[r2SCAN meta-GGA] TiSi (space group Cmcm): ωp (E ∥ a) = 2.9 eV, b-axis plasma energy = 3.0 eV, plasma frequency ωp along c = 3.3 eV
[PBEsol with spin–orbit coupling] Hf3Rh2In3 (space group P-62m): ħω_p = 3.5 eV, rms electron speed at EF = 0.46 ×10⁶ m/s, total DOS at the Fermi level (both spins) = 0.44 per eV per atom, electron-phonon coupling strength = 0.34, λtr = 0.37, λtr-weighted median phonon energy = 12 meV
[PBEsol with spin–orbit coupling] La₅PtSe₄ (space group No. 139): ωp (E ∥ a) = 3.4 eV, plasma frequency ωp along c = 2.3 eV
[r2SCAN meta-GGA] Ca₂RhAgN (space group No. 123): ħω_p = 4.7 eV, rms electron speed at EF = 0.64 ×10⁶ m/s, electron–phonon coupling-weighted log-average phonon energy ħω_log = 18 meV, coupling-weighted RMS phonon energy = 37 meV, λ⟨ω²⟩ = 250 meV², λ-weighted median phonon energy = 20 meV
[PBEsol with spin–orbit coupling] Sc₅Sb₄Te (space group No. 87): ħω_p = 3.4 eV, rms electron speed at EF = 0.62 ×10⁶ m/s, total DOS at the Fermi level (both spins) = 0.28 per eV per atom, electron-phonon coupling strength = 0.16, λtr = 0.19, λtr-weighted median phonon energy = 23 meV
[r2SCAN meta-GGA] Zr₄C₃ (space group No. 12): ħω_p = 3.3 eV, rms electron speed at EF = 0.44 ×10⁶ m/s, electron–phonon coupling-weighted log-average phonon energy ħω_log = 34 meV, coupling-weighted RMS phonon energy = 43 meV, λ⟨ω²⟩ = 590 meV², λ-weighted median phonon energy = 30 meV
[r2SCAN meta-GGA] DyMg₃ (space group No. 225): ħω_p = 4.8 eV, rms electron speed at EF = 0.69 ×10⁶ m/s, electron–phonon coupling-weighted log-average phonon energy ħω_log = 13 meV, coupling-weighted RMS phonon energy = 18 meV, λ⟨ω²⟩ = 87 meV², λ-weighted median phonon energy = 8.9 meV
[r2SCAN meta-GGA] V₃GaC (space group No. 63): ħω_p = 2.7 eV, rms electron speed at EF = 0.25 ×10⁶ m/s, electron–phonon coupling-weighted log-average phonon energy ħω_log = 22 meV, coupling-weighted RMS phonon energy = 30 meV, λ⟨ω²⟩ = 450 meV², λ-weighted median phonon energy = 24 meV
[PBEsol with spin–orbit coupling] Ti₃TaAl₂C₂ (space group No. 156): ħω_p = 3.2 eV, rms electron speed at EF = 0.37 ×10⁶ m/s, electron–phonon coupling-weighted log-average phonon energy ħω_log = 30 meV, coupling-weighted RMS phonon energy = 40 meV, λ⟨ω²⟩ = 320 meV², λ-weighted median phonon energy = 29 meV
[DFT (PBEsol)] D03 Fe₃Ga: spin-resolved plasma frequency (majority channel) = 3.4 eV, density of states at the Fermi energy in the majority spin channel = 0.17 per eV per atom, λep for majority-spin carriers = 0.14, spin-resolved λtr for the majority channel = 0.14, minority-spin plasma energy = 2.4 eV, density of states at the Fermi energy in the minority spin channel = 0.41 per eV per atom
[r2SCAN meta-GGA] YNi₃Ga₂ (space group No. 191): ħω_p = 4.0 eV, rms electron speed at EF = 0.44 ×10⁶ m/s, total DOS at the Fermi level (both spins) = 0.46 per eV per atom, electron-phonon coupling strength = 0.30, λtr = 0.31, λtr-weighted median phonon energy = 15 meV
[PBEsol with spin–orbit coupling] Zr3Hg (space group Pm-3n): ħω_p = 3.6 eV, rms electron speed at EF = 0.39 ×10⁶ m/s, total DOS at the Fermi level (both spins) = 0.67 per eV per atom, electron-phonon coupling strength = 0.29, λtr = 0.28, λtr-weighted median phonon energy = 17 meV